DFT results

1. the reaction Ru(acac)3* → Ru(acac)2* + acac* on Ru(0001) precovered with 13.2 Al per nm², 1.59 nm² cell, acac: acetylacetonate: RPBE//rev-vdW-DF2 (remark: the surface itself rearranges; the search may have missed a lower arrangement of the layer; DFT didn't follow the whole path; the clean surface's value is doubtful) ΔΔE_TS (covered − clean, each vs. gas phase) 0.07 eV
2. reaction Ir(MeCp)(cod)* → Ir(cyclo[CCH2CH2CHCHCH2CH2CH])(MeCp)* + H* on Ir(111) precovered with 5.0 O per nm², 1.61 nm² cell, cod: 1,5-cyclooctadiene: rev-vdW-DF2 (remark: this method missed its lab check on clean surfaces' barriers; the clean surface's cell may differ in width; the clean surface's value is doubtful) ΔΔE_TS (covered − clean, each vs. gas phase) 0.41 eV